First-principles data

Compound, System, Functional, Remark, Result
freestanding graphene, "one impact of a neutral 25 eV F atom, incidence along the surface normal, impact parameters of 1.10 Å and 1.11 Å with respect to two first-layer C atoms, surface temperature 0 K, depth counted downward from the top host atom", r2SCAN molecular dynamics, "one trajectory, not a mean", kinetic energy (KE) of the substrate atoms at a simulation time of 0.6 fs 0.00 eV; kinetic energy (KE) of the substrate atoms at a simulation time of 4.4 fs 0.00 eV; kinetic energy (KE) of the substrate atoms at a simulation time of 8.2 fs 0.03 eV; kinetic energy (KE) of the substrate atoms at a simulation time of 12.9 fs 0.88 eV; kinetic energy (KE) of the substrate atoms at a simulation time of 14.8 fs 2.40 eV; kinetic energy (KE) of the substrate atoms at a simulation time of 21.4 fs 10.26 eV
clean Cu(111) surface, "one impact of a neutral 25 eV Ar atom, incidence along the surface normal, impact parameters of 0.71 Å and 1.90 Å with respect to two first-layer Cu atoms, surface temperature 0 K, depth counted downward from the top host atom", r2SCAN molecular dynamics, "one trajectory, not a mean", kinetic energy (KE) of the substrate atoms at a simulation time of 541.6 fs 4.37 eV
fluorinated (-111)-oriented surface of monoclinic-phase HfO2 with fluorine at 18.3 atoms per square nanometre, "one impact of a neutral 5 eV F atom, incidence normal to the surface, impact site 0.1 Å from the uppermost Hf atom, passing 0.54 Å from F sitting 1.8 Å above the top and 0.10 Å from Hf sitting at the top, target at 0 K, depths relative to the host's topmost atom, positive down", r2SCAN molecular dynamics, "the total energy wasn't well conserved; one trajectory, not a mean", kinetic energy (KE) of the substrate atoms at a simulation time of 1.3 fs 0.00 eV; kinetic energy (KE) of the substrate atoms at a simulation time of 10.1 fs 0.00 eV; kinetic energy (KE) of the substrate atoms at a simulation time of 19 fs 0.05 eV; kinetic energy (KE) of the substrate atoms at a simulation time of 23.7 fs 0.70 eV; kinetic energy (KE) of the substrate atoms at a simulation time of 35.1 fs 3.15 eV; kinetic energy (KE) of the substrate atoms at a simulation time of 54.6 fs 1.28 eV
clean Si(100)-p(2×2) with buckled dimers, "one impact of a neutral 25 eV Ne atom, incidence ⊥ surface, top-layer Si 1.79 Å off the incident axis, another Si 0.84 Å off it at depth 1.4 Å, slab T = 0 K, depth from the top host atom (+ below, − above)", r2SCAN molecular dynamics, "one trajectory, not a mean", kinetic energy (KE) of the substrate atoms at a simulation time of 0.8 fs 0.00 eV; kinetic energy (KE) of the substrate atoms at a simulation time of 5.1 fs 0.00 eV; kinetic energy (KE) of the substrate atoms at a simulation time of 9.3 fs 0.01 eV; kinetic energy (KE) of the substrate atoms at a simulation time of 13.6 fs 0.05 eV; kinetic energy (KE) of the substrate atoms at a simulation time of 18.1 fs 0.28 eV; kinetic energy (KE) of the substrate atoms at a simulation time of 22.9 fs 1.25 eV
"4H-SiC(0001), with one H on each top Si atom", "one impact of a neutral 25 eV Ar atom, incident along the normal, aimed at a point 0.1 Å from the highest Si atom, on a line that passes 0.10 Å from H 1.5 Å above the top and 0.10 Å from Si at the top, slab at 0 K, depths below the host's highest atom, negative above it", r2SCAN molecular dynamics, "one trajectory, not a mean", kinetic energy (KE) of the substrate atoms at a simulation time of 35.6 fs 6.55 eV; kinetic energy (KE) of the substrate atoms at a simulation time of 49.9 fs 8.09 eV; kinetic energy (KE) of the substrate atoms at a simulation time of 103.9 fs 6.99 eV; kinetic energy (KE) of the substrate atoms at a simulation time of 133.9 fs 8.45 eV; kinetic energy (KE) of the substrate atoms at a simulation time of 148.4 fs 7.79 eV; kinetic energy (KE) of the substrate atoms at a simulation time of 177 fs 4.04 eV
"non-crystalline SiO2 with F, in reconstructed form", "one impact of a neutral 5 eV O atom, perpendicular incidence, target point 0.1 Å from the highest Si, line 0.89 Å from F lying 0.8 Å above the top and 0.10 Å from Si lying 0.4 Å below the top, substrate at 0 K, depth zero at the host's highest atom and negative above it", r2SCAN molecular dynamics, "the total energy wasn't well conserved; one trajectory, not a mean; a learned potential made the glass", kinetic energy (KE) of the substrate atoms at a simulation time of 66.5 fs 1.06 eV; kinetic energy (KE) of the substrate atoms at a simulation time of 92.8 fs 2.43 eV; kinetic energy (KE) of the substrate atoms at a simulation time of 118.5 fs 1.87 eV; kinetic energy (KE) of the substrate atoms at a simulation time of 156.3 fs 2.33 eV; kinetic energy (KE) of the substrate atoms at a simulation time of 198.7 fs 2.55 eV
Cl-terminated Si0.5Ge0.5(100)-(2×1) (one Cl per dimer atom), "one impact of a neutral 5 eV H atom, incident along the surface normal, on a trajectory passing 0.53 Å from the Cl atom 2.0 Å above the top and 1.22 Å from the Ge atom at the top, substrate at 0 K, depth measured down from the topmost host atom, negative above it", r2SCAN molecular dynamics, "one trajectory, not a mean", kinetic energy (KE) of the substrate atoms at a simulation time of 11.4 fs 0.13 eV; kinetic energy (KE) of the substrate atoms at a simulation time of 13.5 fs 0.13 eV; kinetic energy (KE) of the substrate atoms at a simulation time of 17.7 fs 0.13 eV; kinetic energy (KE) of the substrate atoms at a simulation time of 19.8 fs 0.13 eV; kinetic energy (KE) of the substrate atoms at a simulation time of 21.9 fs 0.13 eV; kinetic energy (KE) of the substrate atoms at a simulation time of 26.1 fs 0.12 eV
β-Si3N4(0001) slab with 6.0 F atoms and 6.0 NH groups per nm², "one impact of a neutral 25 eV Ar atom, perpendicular incidence, target point 0.1 Å from the highest Si, line 0.93 Å from F lying 1.1 Å above the top and 0.10 Å from Si lying 0.1 Å below the top, substrate at 0 K, depth zero at the host's highest atom and negative above it", r2SCAN molecular dynamics, "one trajectory, not a mean", kinetic energy (KE) of the substrate atoms at a simulation time of 174.8 fs 6.99 eV; kinetic energy (KE) of the substrate atoms at a simulation time of 255.8 fs 6.77 eV